Computed values

According to TASK, an O vacancy with added H and F near the interface of SiO2 on Si0.75Ge0.25(001) strained to Si (0.3 Å into the Si0.75Ge0.25 from interface 1) (remark: one site in one model; a metastable level in HSE06; the same calculation in HSE06 missed its lab check) has an E_t − E_v (+2/+1), Si0.75Ge0.25 of 0.32 eV.
At the LAK on r2SCAN geometries level, a Ga atom (bonded to 4 O; 2.40 Å from the defect) at interstitial H (charge +1; as a hydroxyl; nearest metals Ga at 2.4 Å, Zn at 2.5 Å, Ga at 3.0 Å, Ga at 3.1 Å and Ga at 3.2 Å) in amorphous Ga-Zn mixed oxide with a molar Ga-to-Zn ratio of 5:1 (remark: such values missed their lab check; a learned potential made the glass) shows a nuclear quadrupole coupling constant C_Q of ⁷¹Ga of 12.5 MHz.
At the transition-state theory on rev-vdW-DF2//r2SCAN+rVV10 level, the etch step (*O)3Si(OH) + HF(g) + HF(g) → (*O)2SiF(OH) + *OH + HF(g) (HF breaking the Si-O back bond, with a second HF as the proton's relay) on amorphous SiO2 (4.1 OH/nm²) (at a site where one Si atom starts bonded to O at 1.60, O at 1.63, O at 1.64, O at 1.64 Å, 1.45 nm² cell) (remark: r2SCAN+rVV10 missed its lab check on barriers; one patch of a glass that a learned potential made; one site of one small amorphous model; the surface is metastable, as it has a lower form) shows a common logarithm of the elementary-step rate constant in s⁻¹ at 25 °C, referenced to the adsorbed state of -7.8, a common logarithm of the elementary-step rate constant in s⁻¹ at 250 °C, referenced to the adsorbed state of 0.7 and a common logarithm of the elementary-step rate constant in s⁻¹ at 600 °C, referenced to the adsorbed state of 5.2.
At the RPBE-D3//r2SCAN+rVV10 level, AlEt3 adsorbed on Si(100)-(2×1), with one F on each dimer atom (coverage 0.85 per nm², intact) (remark: not checked against measurements; counts from the monomer, though the vapour can be largely dimers; at best metastable, as a reacted form is lower in r2SCAN+rVV10) shows a binding energy to the surface (negative if bound) of -0.44 eV.
At the PBEsol ΔSCF on r2SCAN+rVV10 geometries level, a surface O atom (bonded to 3 Hf, and to Si of the adsorbate; 1.4 Å below the adsorbate-free surface's top heavy atom) beside intact adsorbed SiH3(NEt2) on hydroxylated (-111) surface of monoclinic HfO2 with 2.3 terminal and 2.3 bridging OH groups per nm² (coverage 0.76 per nm²) (remark: its lab check passed, but had no case like this) shows a binding energy E_b of the oxygen 1s level with respect to the vacuum level of the surface without adsorbates (calibrated to one measured line) of 535.81 eV and a ΔE_B(O 1s) relative to the substrate line of 0.47 eV.
At the ωB97X-D3(BJ) level, the gas-phase abstraction Ir(Me-amd)(CO)2 + Cl → Ir(CH3NC(CH3)NCH2)(CO)2 + HCl (Me-amd: N,N'-dimethylacetamidinate) shows a molar activation entropy from infinitely separated reactants along the doublet reaction path at 1 bar and 298 K of -138.4 J/(mol K) and a ΔE_ZPE (doublet TS minus separated reactants) of -7.2 kJ mol⁻¹.
At the r²SCAN level, an O atom (neighbours Ga at 1.88 Å (which has 4 O), Zn at 2.01 Å (4 O), In at 2.38 Å (6 O), In at 2.51 Å (6 O); 3.45 Å from the defect) at an O vacancy holding one H (charge 0; as H on metal; the missing O was bonded to 4 In; nearest metals In at 2.1 Å, In at 2.1 Å, In at 2.1 Å, In at 2.6 Å and In at 2.9 Å) in a-In–Ga–Zn–O with cation ratio In:Ga:Zn = 3:2:1 (remark: not checked against measurements; a learned potential made the glass; it may ionize in a larger cell; this form is never the stable one in HSE06) shows a one-third of the trace of the ¹⁷O hyperfine tensor of -87.0 MHz, an oxygen-17 principal hyperfine parameter A of smallest magnitude of -70.0 MHz, a ¹⁷O HFC tensor principal value of intermediate magnitude of -71.0 MHz and a largest-magnitude principal value of the ¹⁷O hyperfine tensor of -120 MHz.
According to LAK on r2SCAN geometries, an O atom (bonded to 2 Ga and 1 Zn; 3.07 Å from the defect) at an O vacancy (charge 0; the missing O was bonded to 1 In and 2 Ga; nearest metals Ga at 1.6 Å, In at 1.9 Å, Ga at 2.4 Å, Zn at 2.8 Å and In at 3.6 Å) in amorphous In-Ga-Zn oxide (In:Ga:Zn = 1:2:1) (remark: such values missed their lab check; a learned potential made the glass) has a ¹⁷O quadrupole coupling constant (C_Q) of 4.18 MHz.
At the rev-vdW-DF2 level, substitutional H on the Si site 3.5 Å below the Ni-terminated δ-Ni2Si(100) surface (axes b < a < c, H sits at the side of the vacancy, whose formation is included) shows a height of H relative to the top atomic plane of the clean surface of -3.33 Å, a Δr(H) relative to the lattice site of 1.00 Å, a minimum H–Ni interatomic distance of 1.73 Å, a net Bader charge of H of -0.18 e and a maximum atomic displacement d_max in the host of 0.56 Å.
According to rev-vdW-DF2, OH adsorbed on the Mo(110) surface precovered with 1.8 × 10^14 CH2CHCHCH2/cm² (1.12 nm² cell) (remark: this method missed its lab check on clean surfaces; the layer has a lower arrangement that the search missed) has a formation energy relative to H2O(g) and H2(g) of -1.32 eV and a weakening of adsorption relative to the clean surface (positive if weaker) of 0.10 eV.
At the r2SCAN+rVV10 level, the etch step CHF3(g) → CF2 (near the surface, with no covalent bond to it) + F (on 2 Ga) + H (on 1 O) (CHF3 breaking its C-F bond) on bare β-Ga2O3(010) slab (1.37 nm² cell) (remark: not checked against measurements; the surface is metastable, as it has a lower form) shows an E_ads of the reactant (negative if bound) of -0.69 eV and an E_rxn (product minus isolated reactants) of -0.25 eV.
According to RPBE on rescaled r2SCAN geometries, a free-standing wire, 0.44 nm across and running along [100], of HfN (hafnium(III) nitride) in Fm-3m, No. 225 (6 atoms per repeat, as Hf3N3, 300 K, current along the wire) (remark: not checked against measurements; run without spin, though it may be magnetic) has a Sharvin conductance at a Fermi-level offset of -0.2 eV of 1.00 G₀, a Sharvin conductance at a Fermi-level offset of -0.1 eV of 1.01 G₀, a Sharvin conductance at a Fermi-level offset of +0.1 eV of 1.97 G₀ and a Sharvin conductance at a Fermi-level offset of +0.2 eV of 1.99 G₀.
According to r²SCAN, an O atom (bonded to 1 Ga and 3 Zn at 1.81 to 2.13 Å) in a-In–Ga–Zn–O with cation ratio In:Ga:Zn = 2:1:3 (defect-free, quenched sample 5) (remark: such values missed their lab check; a learned potential made the glass) has a ¹⁷O quadrupole coupling constant (C_Q) of 4.15 MHz and a η_Q of 0.87.
At the BEEF-vdW on rev-vdW-DF2 geometries level, an ordered monolayer of the phosphonic acid C4H11O3P (R-PO(OH)2 → RPO3H* + H*, R = butyl, H* on a surface anion) on clean (10-10) facet of AlN (2.59 molecules per nm², 2 per cell) (remark: this kind of calculation missed its lab check; such changes were mostly too negative; protons moved, so the layer isn't quite the equation's product) shows a WF shift vs. uncoated substrate (flat-band vacuum-level step) of 1.12 eV.
At the ωB97M-V/SMD//B3LYP-D4 level, the first intermediate in the aqueous cleavage of the Ge-Si bond of Ge(OH)3-SiH3 (a cluster model of SiGe) by water (helped by NH3) (3 further explicit waters, etchant at 1 mol/L, associative path; at this point: adduct) shows a Wiberg bond index (WBI) for the Ge-Si bond to the departing group of 0.90, an intrinsic atomic orbital partial charge on the central germanium atom of 1.31 e and an IAO charge on the leaving Si of 0.36 e.
At the HSE level, interstitial Ir in β-Si3N4 in P63/m (charge 0, spin 1/2, about C1 symmetry, nucleus: Si with 4 N at 1.72 to 1.77 Å, 2.69 Å from the atom with the most spin) (remark: the isotropic part lacks core polarization) shows a ²⁹Si A-tensor principal component of least magnitude of 1.56 MHz, a middle principal silicon-29 HFC value by magnitude of 2.28 MHz and a largest-magnitude principal component of A(²⁹Si) of 2.74 MHz.
At the r²SCAN level, a Zn atom (bonded to 4 O at 1.89 to 2.04 Å) in amorphous In-Zn mixed oxide with a molar In-to-Zn ratio of 1:5 (defect-free, quenched sample 4) (remark: such values missed their lab check; a learned potential made the glass; the sign means little, as η is near 1) shows a ⁶⁷Zn quadrupolar coupling constant C_Q of 25.8 MHz and a η_Q of 0.91.
At the ωB97M-V/SMD//B3LYP-D4 level, the intermediate in the aqueous cleavage of the Ge-O bond of Ge(GeH3)3-OH (a cluster model of germanium) by OH⁻ (3 further explicit waters, etchant at 1 mol/L, associative path; at this point: adduct) shows a Wiberg bond index (WBI) for the Ge-O bond to the departing group of 0.35, an intrinsic atomic orbital partial charge on the central germanium atom of 0.46 e and an IAO charge on the leaving O of -0.87 e.
At the r²SCAN level, CoSi2 (cobalt disilicide) in Fm-3m, No. 225 (fluorite-type structure, in shear on (110) along [1-10], other stresses relaxed) (remark: past the first instability in r2SCAN) shows a strain normal to the shear plane at 42% shear strain of 6.3 %, a strain normal to the shear plane at 45.5% shear strain of 7.6 %, a strain normal to the shear plane at 49% shear strain of 9.1 %, a strain normal to the shear plane at 50.5% shear strain of 9.9 %, a strain normal to the shear plane at 52.5% shear strain of 11.0 % and a strain normal to the shear plane at 56% shear strain of 13.0 %.
According to r²SCAN, the Ge(Al) defect in corundum (aluminium oxide) (net spin 0 μB at charge -1 and 1 μB at charge -2) (remark: one charge is never the lowest (negative U); this method missed its lab check) has a (-2/-1) defect level above the top of the valence band of 6.96 eV and a (-2/-1) defect level below the bottom of the conduction band of 0.20 eV.
According to r2SCAN ΔSCF, an In atom (with a share of the trapped electrons; neighbours O at 2.09, 2.13, 2.16 and 2.33 Å; nearest metal In at 3.02 Å; 4.16 Å from the defect) at interstitial H (charge -1; as a hydroxyl; nearest metals Ga at 2.3 Å, In at 2.6 Å, In at 2.7 Å, Ga at 2.7 Å and Ga at 2.7 Å) in amorphous In-Ga mixed oxide with a molar In-to-Ga ratio of 1:1 (remark: not checked against measurements; a learned potential made the glass; metals trap two of the electrons, and in HSE06 such forms are almost never as stable as charge +1; includes a lasting rearrangement of the glass; without the cell's charged background, about 0.2 eV higher per unit of positive charge) has an In 3d BE shift vs. mean In BE of the defect-free film of -0.48 eV.
At the binary-encounter-Bethe (BEB) theory on G0W0 levels//ωB97X-D3(BJ) level, gaseous TaOBr (name: bromooxotantalum) (remark: not checked against measurements; a ground state's spin is unsure) shows a total ionisation cross section σ_ion for 70 eV electrons of 11.1 Å², a total ionisation cross section σ_ion for 100 eV electrons of 10.6 Å², a total ionisation cross section σ_ion for 200 eV electrons of 8.29 Å², a total ionisation cross section σ_ion for 500 eV electrons of 4.83 Å² and a total ionisation cross section σ_ion for 1000 eV electrons of 2.92 Å².
At the PBEsol on rescaled r2SCAN geometries level, interstitial P in TaN in P-62m (P takes a site of N and pushes that atom out, under 1 bar each of PH3 and H2, if no compound forms) (remark: not checked against measurements; the small cell strains the interstitial, raising its energy) shows a log₁₀ c_eq (dissolved P atoms per host atom, T = 100 °C) of -61.1, a log₁₀ c_eq (dissolved P atoms per host atom, T = 400 °C) of -33.6 and a log₁₀ c_eq (dissolved P atoms per host atom, T = 800 °C) of -20.7.
According to RPBE, TaIr in Pmma, No. 51 (remark: not checked against measurements; the lattice has imaginary phonons at 295 K in one or more functionals) has a ρ₀λ product along a (constant mean free path approximation) of 11.8 ×10⁻¹⁶ Ω m², a ρλ along the b axis at constant λ of 6.73 ×10⁻¹⁶ Ω m², a ρλ along the c axis at constant λ of 10.2 ×10⁻¹⁶ Ω m² and a (ρ₀λ)_avg, average over transport directions, constant mean free path of 9.06 ×10⁻¹⁶ Ω m².
According to DD-PBE0 on r2SCAN geometries, Mo interstitial in a-La2Si2O7 (charge +3, Fermi level at mid-gap, mean over cells' lowest sites) (remark: not checked against measurements; a learned potential made the glass) has an incorporation energy relative to an isolated Mo atom of -5.27 eV.
At the r²SCAN level, polar orthorhombic (Pca21) HfO2 with Y on 3.12% of the cation sites and H on 1.56% of the anion sites (stress-free, one quasi-random Hf31YO63H cell) (remark: not checked against measurements) shows an ε_∞ (mean) of 4.69.
At the r2SCAN-D4/SMD//B3LYP-D4 level, the breaking of the Sc-O bond in a cluster model of Sc2O3, ScF2(H2O)-OSc(OH)2(H2O), on reaction with H3PO4 in the aqueous phase (3 further explicit waters, etchant at 1 mol/L, a path on which the metal first binds the new group) (remark: this method missed its lab check; in ωB97M-V/SMD it lies below a neighboring minimum, so is no barrier from that side; includes the metal's uptake of water; the metal may hold too few waters; forms with a further bridge, which can be much lower, were left out) shows a ΔG‡(TS2, H transfer) measured from the separated reactants at 25 °C of -131.2 kJ mol⁻¹.
At the HISS level, a Si vacancy near the interface of Si3N4 on Si(111) (0.7 Å into the Si from interface 1, at a site bonded to 1 N + 3 Si) (remark: one site in one model; one charge is only metastable; a nearby site is lower; a lower state of another sort isn't counted; the same calculation in HSE06 missed its lab check) shows a -1/-2 CTL with respect to the VBM of Si of 1.70 eV.
According to TASK on r2SCAN geometries, InAlP2 in the P-4m2 structure with 6.25% substitution of Al by Mg (6.8×10²⁰ cm⁻³) (ordered alloy, periodic array of neutral dopants, at the undoped r2SCAN lattice, no spin-orbit coupling) (remark: the same calculation in HSE06 missed its lab check; the band edge that is followed isn't the host's outermost in this method) has a calculated change in the gap between the host-like VBM and CBM on doping of 0.004 eV.
At the r²SCAN level, interstitial Na at the C core of the Frank partial of vacancy type in SiC in P63mc (4H polytype, Burgers vector 1/4[0001], line along ⟨11-20⟩, fault plane (0001), lowest core structure found, one defect per 12.3 Å of line) shows a nearest-neighbour distance of Na in the bulk, charge state +1 of 2.09 Å and a Löwdin charge of Na in the bulk, charge state +1 of 0.82 e.
According to r²SCAN, an O atom (bonded to 1 In and 2 Ga; 2.74 Å from the defect) at an O vacancy with one H 2.1 Å away (charge -1; as H on metal; the missing O was bonded to 1 In and 2 Ga; the metals nearest to the vacant site are Ga at 1.6 Å, Ga at 1.6 Å, In at 2.3 Å, Ga at 3.5 Å and Ga at 3.8 Å) in amorphous In-Ga-Zn oxide (In:Ga:Zn = 2:3:1) (remark: not checked against measurements; a learned potential made the glass; metals trap two of the electrons, and in HSE06 such forms are almost never as stable as charge +1; without the cell's charged background, about 0.2 eV higher per unit of positive charge; with the core hole its sign may differ) has an initial-state oxygen 1s core-electron binding energy minus its mean value in the film without defects of -0.28 eV and an initial-state ΔBE(O 1s) vs. the same atom without the defect of -0.02 eV.
According to optB88-vdW//rev-vdW-DF2, the reaction CH3CH2I* → CH2CH2I* + H* on Ru(0001) precovered with 9.8 CO per nm² (1.02 nm² cell) (remark: the same calculation in rev-vdW-DF2 missed its lab check on clean surfaces' barriers; an adsorbed state may be short-lived; only an estimate, as no saddle converged; further bonds break past the saddle) has a reverse reaction barrier with respect to separately adsorbed products of 0.44 eV.